Crystal, Space group, Functional, Result
InRbTe2, I4/mcm, r²SCAN+rVV10, mean Rb Bader volume 27.4 Å^3; mean In Bader volume 23.2 Å^3; mean Te Bader volume 46.5 Å^3
O39Sr16Ti12, P1, hybrid DFT (HSE06), largest magnitude of the magnetisation integrated over one Ti-centred atomic sphere 0.53 μ_B
Cu2IrSc6, Immm, DFT (r2SCAN), imaginary part of the dielectric constant due to interband transitions at 3 eV 10; imaginary part of the dielectric constant due to interband transitions at 5 eV 7.5
Au4Cu4Pd3, Immm, DFT (r2SCAN), formation energy from the elements -0.1 eV/atom